First-principles data

## tetragonal zinc germanium arsenide (P-4m2), Si replacing Ge, 1 in 8
N12 results
density of states within about 0.4 eV of the Fermi level: 0.082 states/eV per atom